Mg3Br5Cl, sheet; PW91 (remark: doubtful: the cell and its end members may not have kept one structure); energy of mixing from MgCl2 and MgBr2 as such sheets 2.313 meV/atom